Computed values

1. MoOCl2 in C2/m: PBE0 site-resolved spin magnetic moment of Mo 0.76 μ_B